Calculated properties

At the r2SCAN+rVV10 level, C$_{40}$H$_{16}$Br$_{2}$N$_{8}$O$_{2}$ in C2 shows an electron density of states mass of 3.4 m_e, an effective density of conduction states at 300 K of 1.6e+20 per cm³, a distance to the next conduction band of 0.04 eV, a hole mass of 43 m_e, a hole density of states mass of 11 m_e and an effective density of valence states at 300 K of 8.7e+20 per cm³.
At the r2SCAN+rVV10 level, SnGeSe2 in P21/m shows a mean Bader charge (Sn) of 0.91 e, a mean Bader charge (Ge) of 0.71 e and a mean Bader charge (Se) of -0.81 e.